{"formula": "orthorhombic Pb2SSe(100) surface", "sg": "Pmn2_1", "case": "4.3 Å slab", "xc": "DFT (r2SCAN)", "mean distance to the nearest neighbour [Å]": 2.775, "distance between the film's outermost nuclei [Å]": 2.186, "shortest distance between two atoms [Å]": 2.727}